Mg2Zn2S3Se [P3m1], Br-for-Se substitution (Br_Se), at a (0001) biaxial strain of +1.6% (ordered structure's axes), site fraction 1/4 | PET-OMat-S (machine-learned potential) | ΔE_sub: 0.8 eV
InSc2N3 [Amm2], Pb-for-In substitution (Pb_In) (site 1 of 2), site fraction 1/4 | WC (remark: doubtful: it includes the strain energy of another functional's geometry) | ΔE_sub: 2.4 eV
HfTiSi2 [P21/m], Sb-for-Si substitution (Sb_Si) (next to 4 Hf, 2 Si and 3 Ti), site fraction 1/16 | r²SCAN (remark: doubtful: it includes the strain energy of another functional's geometry) | ΔE_sub: 2.1 eV
Sr2CrO4Cl [Pbcm], Se substituting for Cl, 1 in 4 | r²SCAN (remark: doubtful: it includes the strain energy of another functional's geometry) | ΔE_sub: 2.8 eV
TaNb2CN2 [P-6m2], Mo-for-Nb substitution (Mo_Nb), site fraction 1/8 | GGA-PBEsol | ΔE_sub: 0.4 eV
rock salt YSb, La-for-Y substitution (La_Y), site fraction 1/16 | GGA-PBE (remark: doubtful: it includes the strain energy of another functional's geometry) | ΔE_sub: 0.0 eV
VNb2CN2 [P-6m2], Sb-for-vanadium substitution (Sb_V), site fraction 1/4 | SCAN (remark: doubtful: it includes the strain energy of another functional's geometry) | ΔE_sub: 6.2 eV
SrCaTi2O6 [I-42m], Bi-for-Ca substitution (Bi_Ca), site fraction 1/4 | r²SCAN+D3(BJ) (remark: doubtful: it includes the strain energy of another functional's geometry) | ΔE_sub: 5.9 eV
Be2Al3GaO8 [Pm], Ge-for-Al substitution (Ge_Al) (site 2 of 3), site fraction 1/9 | GGA-PBE | ΔE_sub: 5.6 eV
MoAlB MAB phase, Pb-for-Al substitution (Pb_Al), site fraction 1/10 | GGA-PBEsol | ΔE_sub: 3.2 eV
TiSi [Cmmm], Ta substituting for Ti, 1 in 16 | MACE-MPA-0 (machine-learned potential) | ΔE_sub: 0.7 eV
GeSi2N4 [Pm], In substituting for Si (site 4 of 4), 1 in 8 | PET-OMat-S (machine-learned potential) | ΔE_sub: 5.0 eV
InAl5N6 [P3m1], C-for-N substitution (C_N) (site 6 of 6), site fraction 1/24 | GGA-PBEsol | ΔE_sub: 3.6 eV
HfNbSnS6 [P3m1], Zr-for-Hf substitution (Zr_Hf), site fraction 1/4 | LDA (remark: doubtful: it includes the strain energy of another functional's geometry) | ΔE_sub: 0.0 eV
ZrWC [P3m1], Ti-for-Zr substitution (Ti_Zr), site fraction 1/9 | PET-OMat-S (machine-learned potential) | ΔE_sub: -0.2 eV
HgZn3S4 [P-4m2], Cu-for-Hg substitution (Cu_Hg), at a (001) biaxial strain of +1.2% (ordered structure's axes), site fraction 1/4 | r²SCAN | ΔE_sub: 0.3 eV
Ga2InN3 [R3], As-for-N substitution (As_N) (site 1 of 4), site fraction 1/12 | LDA (remark: doubtful: it includes the strain energy of another functional's geometry) | ΔE_sub: 1.8 eV
LaPd2In [P63/mmc], Lu substituting for La, 1 in 8 | LDA (remark: doubtful: it includes the strain energy of another functional's geometry) | ΔE_sub: 0.0 eV
HgBa2CuO4 [P4/mmm], Ag substituting for Hg, 1 in 4 | MACE-MPA-0 (machine-learned potential) | ΔE_sub: 0.6 eV
trigonal Te, substitutional I (I_Te), site fraction 1/27 | r²SCAN | ΔE_sub: 0.3 eV
TiSn2S6 [P-3m1], vanadium-for-Ti substitution, site fraction 1/4 | PBE+D3(BJ) | ΔE_sub: 1.8 eV
TaMoSe4 [P-6m2], In substituting for Mo, 1 in 4 | optB88-vdW (remark: doubtful: it includes the strain energy of another functional's geometry) | ΔE_sub: 3.7 eV
Bi2Sb4Te9 [P1], P-for-Te substitution (P_Te) (site 3 of 9), site fraction 1/18 | PBE+D3(BJ) | ΔE_sub: 1.0 eV
RbFe2As2 [I4/mmm], K substituting for Rb, on 1 of 5 sublattice sites | PET-OMat-S (machine-learned potential) | ΔE_sub: -0.1 eV